{"compound": "Co₂Be₇Si₂", "space_group": "P3m1, trigonal", "method": "DFT-PBE", "volumetric mass density [g cm⁻³]": 4.04, "formation energy ΔE_cp relative to the most competing phases [meV/atom]": 9, "cohesive energy [eV/atom]": 4.34, "electronic DOS g(E_F) [per eV per atom]": 0.08}
{"compound": "CuMn(CO3)2", "space_group": "P-1", "method": "r2SCAN+U", "largest local moment [μB]": 4.22, "magnetization [T]": 0.47, "energy change from FM to the most stable non-FM ordering [meV per magnetic atom]": -36}
{"compound": "Fe₃CrO₆", "space_group": "Cm, monoclinic", "method": "r2SCAN+U", "net magnetization [μB per atom]": 0.20}
{"compound": "LuCu₂ScS₄", "space_group": "Pc, monoclinic", "method": "DFT-r2SCAN", "volumetric mass density [g cm⁻³]": 5.27, "formation energy ΔE_cp relative to the most competing phases [meV/atom]": 2, "cohesive energy [eV/atom]": 5.02}
{"compound": "Hg₂AuTe₂F", "space_group": "P-1, triclinic", "method": "r2SCAN+D4", "volumetric mass density [g cm⁻³]": 9.34}
{"compound": "Zr₂Co₃Ni", "space_group": "R-3m, rhombohedral", "method": "DFT-r2SCAN", "formation energy per atom [eV/atom]": -0.26}
{"compound": "Sc₂SnF₈", "space_group": "Immm, orthorhombic", "method": "DFT-HSE06", "theoretical E_g^dir [eV]": 5.50}
{"compound": "Hf₃Ta₂O₁₁", "space_group": "P2₁/c, monoclinic", "method": "DFT-HSE06", "theoretical E_g^dir [eV]": 4.84, "volumetric mass density [g cm⁻³]": 10.73, "formation energy ΔE_cp relative to the most competing phases [meV/atom]": 25}
{"compound": "Ti₂MnCu", "space_group": "P4/nmm, tetragonal", "method": "DFT-r2SCAN", "net magnetization [μB per atom]": 0.00}
{"compound": "Cu₃Mn₄ZrO₁₂", "space_group": "Im-3, cubic", "method": "DFT-r2SCAN", "net magnetization [μB per atom]": 0.55}
{"compound": "NaTlMnO₄", "space_group": "P-3m1, trigonal", "system": "j: 0.38, double counting: following, kelvin: 600", "method": "PBEsol+DMFT at 600 K with J = 0.38 eV", "relative DMFT spectral weight of the magnetic ions at the poorer gap edge (taken as 0 for no gap or a gap set by a wide band) [%]": 0.0}
{"compound": "KNbWO6", "space_group": "P3", "method": "DFT-r2SCAN", "volume [Å^3/atom]": 15.7}
{"compound": "LuTiO₂", "space_group": "Fm-3m, cubic", "method": "DFT-r2SCAN", "volume [Å^3/atom]": 10.7}
{"compound": "Lu2PaS4", "space_group": "P2/m", "method": "DFT-r2SCAN", "remark": "the magnetic order is undecided", "net magnetization [μB per atom]": 0.19}
{"compound": "tetragonal LiBO₂", "method": "an optimally tuned hybrid (PBE-based)", "min. direct gap minus E_g (optimally tuned hybrid DFT) [eV]": 0.07, "short-range HFX fraction α_SR (tuned) [%]": 36.0, "quadratic spread of the Wannier function used to tune the functional [Å²]": 1.93}
{"compound": "Sr₂Fe₂O₅", "space_group": "Cmmm, orthorhombic", "method": "DFT-HSE06", "formation energy per atom [eV/atom]": -2.29, "measured": "Sr2Fe2O5 (Ima2): formation enthalpy -509.6 kcal/mol (298 K)"}
{"compound": "ThZr₂SbO₄", "space_group": "P4/mmm, tetragonal", "method": "DFT-r2SCAN", "volumetric mass density [g cm⁻³]": 8.04, "cohesive energy [eV/atom]": 6.99, "electronic DOS g(E_F) [per eV per atom]": 0.148}
{"compound": "Tl2TiF6", "space_group": "P-3m1", "method": "PBE0", "formation energy per atom [eV/atom]": -2.90}
{"compound": "Cs3Fe3O4(SeO3)2", "space_group": "C2", "method": "DFT-PBE", "volume [Å^3/atom]": 23.6}
{"compound": "kalicinite (KHCO₃)", "method": "DFT-HSE06", "theoretical E_g [eV]": 7.20}
{"compound": "MnV₂O₇", "space_group": "C2, monoclinic", "system": "element: Li", "method": "r2SCAN+U", "mean potential for lithium intercalation [V]": 4.14, "Li intercalation capacity [mAh/g]": 97}
{"compound": "CdS", "space_group": "I41md", "method": "DFT-PBE", "net magnetization [μB per atom]": 0.00}
{"compound": "PbU₂O₄F₄", "space_group": "C2/m, monoclinic", "method": "r2SCAN+rVV10", "G [GPa]": 36, "Young's modulus E [GPa]": 94}
{"compound": "Ra₂AcSbO₆", "space_group": "R-3, rhombohedral", "method": "DFT-r2SCAN", "net magnetization [μB per atom]": 0.00}